Simulation summary

We ran r²SCAN on trigonal LiYbAlF$_{6}$ (space group P$\bar{3}$1c) and found that its off-diagonal share of κ$_{lat}$ at room temperature with the r2SCAN meta-GGA is 12 %, its κ$_{L}$,max/κ$_{L}$,min at room temperature (r2SCAN, BTE) is 1.19, its minimum principal component of κ$_{ph}$(300 K) from the BTE at the r²SCAN level is 2.55 W m⁻¹ K⁻¹, its mean relative phonon linewidth at room temperature (r2SCAN) is 5.0 %, its lattice thermal conductivity along the most conductive direction at room temperature (BTE, r2SCAN) is 3.03 W m⁻¹ K⁻¹ and its phonon mean-free-path at a normalised accumulated thermal conductivity of 0.5 at room temperature (Peierls–Boltzmann equation, r²SCAN) is 20.8 nm.